{"compound": "sublimation 1/2 Ga2(C7H17N2O)2(Me)4(s) → GaC9H23N2O(g) (C7H17N2O has SMILES CN(C)CC([O-])CN(C)C)", "system": "molecular crystal, space group P-1, 1 formula unit per primitive cell, hypothetical packing copied from the In analogue, an ordered model of a disordered crystal", "method": "PBE0-D4//rev-vdW-DF2", "remark": "the same calculation in rev-vdW-DF2 missed its lab check on differences between like compounds", "sublimation enthalpy at 298 K [kJ/mol]": 104.2}